First-principles data

Mn2Ni9Ga (P4/mmm) by r²SCAN -> plasma energy ħω_p 4.92 eV, root-mean-square Fermi velocity 4.49 ×10⁵ m/s, product of resistivity and mean free path 10.6 ×10⁻¹⁶ Ω m², minimum plasma frequency 4.78 eV, ωp,max 4.99 eV, figure of merit ρλ along the optimal transport axis 9.91 ×10⁻¹⁶ Ω m²
Hf2MnAu (P4/mmm) by r²SCAN -> plasma energy ħω_p 4.02 eV, root-mean-square Fermi velocity 4.44 ×10⁵ m/s, product of resistivity and mean free path 14.5 ×10⁻¹⁶ Ω m², minimum plasma frequency 1.70 eV, ωp,max 4.78 eV, figure of merit ρλ along the optimal transport axis 10.5 ×10⁻¹⁶ Ω m²